Computed values

## InGaZnO$_4$ (amorphous, quench rate = 3 K/ps), In atom (bonded to 6 O at 2.11 to 2.39 Å), defect-free, quenched sample 3
r2SCAN with semicore states results
remark: such values missed their lab check, which had only other elements; a learned potential made the glass; the sign means little, as η is near 1
¹¹⁵In C_Q: 220 MHz

## amorphous In-Zn oxide (In:Zn = 1:1), In atom (bonded to 5 O; 3.06 Å from the defect) at an O vacancy holding two H (charge 0; as two H on metals; the missing O was bonded to 2 In and 1 Zn; nearest metals Zn at 1.9 Å, In at 2.0 Å, In at 2.1 Å, In at 3.1 Å and In at 3.4 Å)
LAK on r2SCAN geometries results
remark: such values missed their lab check, which had only other elements; a learned potential made the glass; includes a lasting rearrangement of the glass
¹¹⁵In C_Q: 237 MHz

## amorphous In-Ga-Zn oxide (In:Ga:Zn = 3:1:2), In atom (bonded to 4 O at 1.99 to 2.05 Å), defect-free, quenched sample 5
LAK on r2SCAN geometries results
remark: such values missed their lab check, which had only other elements; a learned potential made the glass
¹¹⁵In C_Q: 144 MHz

## non-crystalline In–Ga–Zn oxide with [In]:[Ga]:[Zn] = 4:2:3, In atom (bonded to 6 O at 2.11 to 2.26 Å), defect-free, quenched sample 2
r2SCAN with semicore states results
remark: such values missed their lab check, which had only other elements; a learned potential made the glass
¹¹⁵In C_Q: -170 MHz

## amorphous In-Ga oxide (In:Ga = 3:1), In atom (bonded to 5 O at 2.08 to 2.18 Å), defect-free, quenched sample 4
HSE06 on r2SCAN geometries results
remark: such values missed their lab check, which had only other elements; a learned potential made the glass
¹¹⁵In C_Q: 196 MHz

## non-crystalline In–Ga–Zn oxide with [In]:[Ga]:[Zn] = 2:1:1, In atom (bonded to 6 O; 2.74 Å from the defect) at interstitial H (charge +1; as a hydroxyl; nearest metals In at 2.5 Å, Ga at 2.7 Å, In at 2.7 Å, In at 2.8 Å and In at 3.1 Å)
LAK on r2SCAN geometries results
remark: such values missed their lab check, which had only other elements; a learned potential made the glass
¹¹⁵In C_Q: -228 MHz

## non-crystalline In–Ga–Zn oxide with [In]:[Ga]:[Zn] = 4:1:1, In atom (bonded to 6 O at 2.06 to 2.42 Å), defect-free, quenched sample 3
LAK on r2SCAN geometries results
remark: such values missed their lab check, which had only other elements; a learned potential made the glass
¹¹⁵In C_Q: 315 MHz

## a-In$_2$O$_3$, In atom (bonded to 6 O at 2.15 to 2.42 Å), defect-free, quenched sample 4
LAK on r2SCAN geometries results
remark: such values missed their lab check, which had only other elements; a learned potential made the glass
¹¹⁵In C_Q: 120 MHz

## non-crystalline In–Ga–Zn oxide with [In]:[Ga]:[Zn] = 5:1:3, In atom (bonded to 5 O; 2.89 Å from the defect) at interstitial H (charge +1; as a hydroxyl; nearest metals Zn at 2.3 Å, In at 2.6 Å, In at 2.7 Å, In at 2.8 Å and In at 2.9 Å)
HSE06 on r2SCAN geometries results
remark: such values missed their lab check, which had only other elements; a learned potential made the glass
¹¹⁵In C_Q: -201 MHz

## non-crystalline In–Ga–Zn oxide with [In]:[Ga]:[Zn] = 5:1:6, In atom (bonded to 5 O; to 6 O without the defect; 2.78 Å from the defect) at an O vacancy (charge +2; the missing O was bonded to 4 In; nearest metals In at 1.8 Å, In at 2.2 Å, In at 2.2 Å, In at 2.8 Å and In at 3.6 Å)
DFT (r2SCAN) results
remark: such values missed their lab check, which had only other elements; a learned potential made the glass; includes a lasting rearrangement of the glass
¹¹⁵In C_Q: 245 MHz
electric field gradient asymmetry parameter: 0.70

## non-crystalline In–Ga–Zn oxide with [In]:[Ga]:[Zn] = 10:1:1, In atom (bonded to 7 O; to 6 O without the defect; 3.81 Å from the defect) at an O vacancy (charge 0; the missing O was bonded to 3 In; nearest metals In at 1.9 Å, In at 2.0 Å, In at 2.3 Å, In at 3.5 Å and In at 3.8 Å)
LAK on r2SCAN geometries results
remark: such values missed their lab check, which had only other elements; a learned potential made the glass; it may ionize in a larger cell; the sign means little, as η is near 1
¹¹⁵In C_Q: 144 MHz

## non-crystalline In–Ga–Zn oxide with [In]:[Ga]:[Zn] = 2:1:3, In atom (bonded to 5 O; 2.47 Å from the defect) at an O vacancy holding two H (charge +2; as one H on metal and a hydroxyl; the missing O was bonded to 1 In and 3 Zn; nearest metals Zn at 1.7 Å, Zn at 2.2 Å, Zn at 2.2 Å, In at 2.5 Å and Zn at 3.0 Å)
HSE06 on r2SCAN geometries results
remark: such values missed their lab check, which had only other elements; a learned potential made the glass
¹¹⁵In C_Q: 405 MHz

## non-crystalline In–Ga–Zn oxide with [In]:[Ga]:[Zn] = 1:1:2, In atom (bonded to 5 O; 2.87 Å from the defect) at interstitial H (charge -1; as H on metal; nearest metals Zn at 1.7 Å, Zn at 1.7 Å, Zn at 2.7 Å, In at 2.9 Å and Zn at 3.0 Å)
DFT (r2SCAN) results
remark: such values missed their lab check, which had only other elements; a learned potential made the glass; usually not the lowest form at this charge
¹¹⁵In C_Q: -186 MHz
electric field gradient asymmetry parameter: 0.16

## amorphous In-Ga-Zn oxide (In:Ga:Zn = 3:1:1), In atom (neighbours O at 2.18, 2.19, 2.21, 2.23 and 2.34 Å; H at 1.86 Å; nearest metal Zn at 3.02 Å; 1.86 Å from the defect) at interstitial H (charge -1; as H on metal; nearest metals In at 1.9 Å, In at 2.1 Å, In at 2.9 Å, In at 3.2 Å and In at 3.7 Å)
LAK on r2SCAN geometries results
remark: such values missed their lab check, which had only other elements; a learned potential made the glass; usually not the lowest form at this charge; includes a lasting rearrangement of the glass; the sign means little, as η is near 1
¹¹⁵In C_Q: -184 MHz
electric field gradient asymmetry parameter: 0.93